Computed values

r2SCAN+U predicts that BaCuO2 in Pnma, No. 62 has an elastic shear modulus of 26 GPa and a Young modulus of 71 GPa.
DFT (r2SCAN) gives Fe2PdAl3 in C2/m, No. 12 an elastic shear modulus of 63 GPa and a Young modulus of 165 GPa.
r2SCAN+rVV10 predicts that AgAu6Zn2Al in P4/mmm, No. 123 has an elastic shear modulus of 27 GPa and a Young modulus of 76 GPa.
r2SCAN+U+rVV10 gives α-FeF3 an elastic shear modulus of 40 GPa and a Young modulus of 85.9 GPa.
DFT (r2SCAN) gives Sc2HfNbSi2 in P-4m2, No. 115 an elastic shear modulus of 50 GPa and a Young modulus of 130 GPa.
DFT (r2SCAN) gives LiFeRh4Ga6 in C2/m, No. 12 an elastic shear modulus of 60 GPa and a Young modulus of 161 GPa.
DFT (r2SCAN) predicts that Al5N6 in Imm2, No. 44 has an elastic shear modulus of 44 GPa and a Young modulus of 115 GPa.
DFT (r2SCAN) gives FeCuGa in Cmcm an elastic shear modulus of 49 GPa and a Young modulus of 132 GPa.
r2SCAN+rVV10 gives Sc3Ni5Cu7Cd3 in P3m1, No. 156 an elastic shear modulus of 67 GPa and a Young modulus of 173 GPa.
r2SCAN+rVV10 gives LaPdCu2 in Cmcm an elastic shear modulus of 23 GPa and a Young modulus of 65 GPa.
r2SCAN+rVV10 gives defect chalcopyrite ZnAl2Te4 an elastic shear modulus of 23 GPa and a Young modulus of 56 GPa.
DFT (r2SCAN) gives ZrSi3 in Cmcm, No. 63 an elastic shear modulus of 93 GPa and a Young modulus of 223 GPa.
r2SCAN+U predicts that MgFe2Al2HfV2O12 in P1, No. 1 has an elastic shear modulus of 89 GPa and a Young modulus of 233 GPa.
DFT (r2SCAN) predicts that Li4Ga3AlGe4 in P63mc, No. 186 has an elastic shear modulus of 47.1 GPa and a Young modulus of 112 GPa.
DFT (PBEsol) predicts that Co2Be in I4/mcm, No. 140 has an elastic shear modulus of 93 GPa and a Young modulus of 242 GPa.
DFT (r2SCAN) gives AlTi3S6 in P-1, No. 2 an elastic shear modulus of 52 GPa and a Young modulus of 126 GPa.
DFT (r2SCAN) gives ReIr2 in I41/amd, No. 141 an elastic shear modulus of 237 GPa and a Young modulus of 589 GPa.
DFT (r2SCAN) gives HfAuGa in Pnma, No. 62 an elastic shear modulus of 73 GPa and a Young modulus of 189 GPa.
DFT (r2SCAN) gives Cu29MgO24(AsO4)4 in P-1, No. 2 an elastic shear modulus of 36 GPa and a Young modulus of 99 GPa.
r2SCAN+U predicts that Mg2MnVO4 in P2/m, No. 10 has an elastic shear modulus of 107 GPa and a Young modulus of 265 GPa.
r2SCAN+U predicts that NiFe2O4 in C2/m has an elastic shear modulus of 79 GPa and a Young modulus of 208 GPa. In the lab, NiFe2O4 (Fd-3m) shows a Young's modulus of 180 GPa. In the lab, NiFe2O4 (trevorite, Fd-3m) shows a shear modulus of 71.3 GPa (ultrasonic).
r2SCAN+rVV10 gives AgHg2InTe4 in I-4 an elastic shear modulus of 13 GPa and a Young modulus of 36 GPa.
DFT (r2SCAN) gives Lu2Fe9Ga in P-6m2 an elastic shear modulus of 70 GPa and a Young modulus of 178 GPa.
DFT (r2SCAN) gives YMgRh2IrZn in Cm, No. 8 an elastic shear modulus of 49 GPa and a Young modulus of 134 GPa.
DFT (r2SCAN) predicts that FeRe2N3 in P4/mmm, No. 123 has an elastic shear modulus of 192 GPa and a Young modulus of 482 GPa.
r2SCAN+U predicts that tetragonal spinel MnV2O4 in I41/a, No. 88 has an elastic shear modulus of 59 GPa and a Young modulus of 159 GPa.
DFT (r2SCAN) gives Ca2TiO4 in Pbam an elastic shear modulus of 80 GPa and a Young modulus of 202 GPa.
DFT (r2SCAN) predicts that Nb2WCoB3 in Cmcm has an elastic shear modulus of 207 GPa and a Young modulus of 501 GPa.
r2SCAN+rVV10 predicts that B2O2S in Cm, No. 8 has an elastic shear modulus of 11 GPa and a Young modulus of 27 GPa.
DFT (r2SCAN) gives TiTaCo6 in Fm-3m, No. 225 an elastic shear modulus of 56 GPa and a Young modulus of 155 GPa.
r2SCAN+U predicts that MnO in Pm-3n, No. 223 has an elastic shear modulus of 17 GPa and a Young modulus of 49 GPa. As measured, MnO (cubic, Fm-3m) has a Young's modulus of 173 GPa (polycrystal, 293 K, isotropic average from single-crystal data). As measured, MnO (rock salt, Fm-3m) has a shear modulus of 68.9 GPa (303 K, Hill average of single-crystal constants, resonance).
DFT (r2SCAN) gives Li4C3 in C2/m an elastic shear modulus of 43 GPa and a Young modulus of 104 GPa.